Simulation summary

At the transition-state theory on rev-vdW-DF2//r2SCAN+rVV10 level, the reaction [C6H14Si]H* + RuO4 → [C6H14Si]ORuO2(OH)* at a full inhibitor layer of butyl(dimethylamino)dimethylsilane (bound by SiMe2(nBu)(NMe2) + H* → SiC6H15* + C2H7N; 2.1 per nm²), less one molecule per cell, on OH-terminated amorphous SiO2 (4.1 OH nm⁻²) (10 Pa gas pressure, 1.45 nm² cell) (remark: not checked against measurements; one patch of a glass that a learned potential made; the slab has a lower form; with estimated vibrations) shows an Arrhenius activation energy at 250 °C, relative to the adsorbed state of 0.91 eV, a lg(k/s⁻¹) for the reaction starting from the adsorbed state, 250 °C of 3.3, a log10 of the reverse rate constant in s⁻¹ at 250 °C of -0.1 and a log10 of the reaction probability at 250 °C of -9.8.